Al3Pd2Ag2 [Imm2, No. 44] / PET-OMAD-S (machine-learned potential) (remark: doubtful: the cell and its end members may not have kept one structure) / mixing energy relative to Ag4Al3 and Pd4Al3 in the Immm structure: -24.91 meV atom⁻¹